Calculated properties

compound, space group, method, heat of formation [eV/atom]
Nb2VIr, P42/mmc, DFT-r2SCAN, -0.44
Li7Co3Mn2O12, C2/m, r²SCAN+U, -1.95
ZrSe2S, P21/m, r²SCAN+rVV10, -1.28
Sr4Cu, I4/m, DFT-r2SCAN, 0.07